Computed values

With hybrid DFT (HSE06), we obtain for Ca2HfZrSb4 in P2/m a density of states within about 0.4 eV of the Fermi level of 0.163 states/eV per atom.
Calculations on SnGe$_3$S$_2$Se$_6$ in #6 with rVV10 yield a density of states within about 0.4 eV of the Fermi level of 0.412 states/eV per atom and an energy of mixing from Sn2SSe3 and Ge2SSe3 in the Pmn21 structure of 17.36 meV/atom.
With DFT (r2SCAN), we obtain for Nb$_3$Cu$_2$AuZn$_6$ in #65 a density of states within about 0.4 eV of the Fermi level of 0.376 states/eV per atom, a highest zone-centre vibration of the computed cell of 243.6 cm⁻¹ and an energy of mixing from NbCuZn2 and NbAuZn2 in the P4/mmm structure of -0.285 meV/atom.
Calculations on MgTi$_2$O$_4$ in #227 (+1% uniaxial strain along [001]) with DFT (PBEsol) yield a density of states within about 0.4 eV of the Fermi level of 0.575 states/eV per atom, an energy relative to the unstrained cell of 0.422 meV/atom and a uniaxial stress, positive in tension of 1.275 GPa.
Calculations on Nb4TeS in Imma with HSE06+D3(BJ) yield a density of states within about 0.4 eV of the Fermi level of 0.463 states/eV per atom and an energy of mixing from Nb2Te and Nb2S in the P4/nmm structure of 33.14 meV/atom.
With DFT (r2SCAN), we obtain for Nb$_8$Ni$_3$Ru in #12 a density of states within about 0.4 eV of the Fermi level of 0.956 states/eV per atom.
With r2SCAN+D3(BJ), we obtain for ZrSe in #129 a density of states within about 0.4 eV of the Fermi level of 0.555 states/eV per atom.
With HISS, we obtain for AuAgIn$_4$ in #123 a density of states within about 0.4 eV of the Fermi level of 0.281 states/eV per atom.
Calculations on Zr$_2$CO in #123 with DFT (PBEsol) yield a density of states within about 0.4 eV of the Fermi level of 0.351 states/eV per atom and a highest zone-centre vibration of the computed cell of 555.6 cm⁻¹.
With hybrid DFT (HSE06), we obtain for Ge$_3$TeSe$_8$ in #166 a density of states within about 0.4 eV of the Fermi level of 0.173 states/eV per atom.
With DFT (r2SCAN), we obtain for NiPt$_2$Co in #123 a density of states within about 0.4 eV of the Fermi level of 0.775 states/eV per atom, a spin polarisation near the Fermi level of -57.62 %, a highest zone-centre vibration of the computed cell of 247.7 cm⁻¹ and a largest spin moment on one atom of 2.219 μB.
With DFT-LDA, we obtain for manganese diboride (MnB$_2$) in #194 a density of states within about 0.4 eV of the Fermi level of 0.643 states/eV per atom, a spin polarisation near the Fermi level of 30.78 % and a largest spin moment on one atom of 0.603 μB. As measured, MnB2 (P6/mmm) has an ordered moment of 2.6 μB (for Mn, 77 K).
Calculations on ScIn$_3$Bi$_2$O$_4$ in #38 with DFT-LDA yield a density of states within about 0.4 eV of the Fermi level of 0.244 states/eV per atom.
With DFT (PBEsol), we obtain for Mg$_4$Cu$_4$As$_3$P in #107 a density of states within about 0.4 eV of the Fermi level of 0.079 states/eV per atom.
Calculations on Co$_5$Ge in #38 with hybrid DFT (HSE06) (remark: doubtful: this method may have relaxed the cell to another structure than the given one) yield a density of states within about 0.4 eV of the Fermi level of 0.313 states/eV per atom and a spin polarisation near the Fermi level of -36.39 %.
Calculations on Zr$_6$NiInGa in #174 with DFT-LDA yield a density of states within about 0.4 eV of the Fermi level of 1.166 states/eV per atom.
Calculations on cobalt digermanide (CoGe$_2$) in #64 (+3.6% shear strain between [001] and [100]) with r2SCAN+rVV10 yield a density of states within about 0.4 eV of the Fermi level of 0.388 states/eV per atom, an energy relative to the unstrained cell of 4.238 meV/atom and a shear stress of 2.706 GPa.
With DFT (PBEsol), we obtain for Ru5Si in P2/m a density of states within about 0.4 eV of the Fermi level of 1.034 states/eV per atom.
Calculations on CaMgSn in #62 with hybrid DFT (HSE06) yield a density of states within about 0.4 eV of the Fermi level of 0.091 states/eV per atom.
Calculations on BaMnCoP2 in I-4m2 with DFT (PBEsol) yield a density of states within about 0.4 eV of the Fermi level of 0.619 states/eV per atom.
Calculations on Ti$_3$WAl$_2$ in #123 with r2SCAN-L yield a density of states within about 0.4 eV of the Fermi level of 0.711 states/eV per atom.
With DFT (PBEsol), we obtain for Ge$_3$Sn$_4$ in #160 a density of states within about 0.4 eV of the Fermi level of 0.116 states/eV per atom.
Calculations on RuCoGa$_2$ in #12 with DFT (r2SCAN) (remark: doubtful: two programs disagree under PBEsol) yield a density of states within about 0.4 eV of the Fermi level of 0.545 states/eV per atom.
With r2SCAN+rVV10, we obtain for ScHf$_4$ in #87 a density of states within about 0.4 eV of the Fermi level of 1.323 states/eV per atom.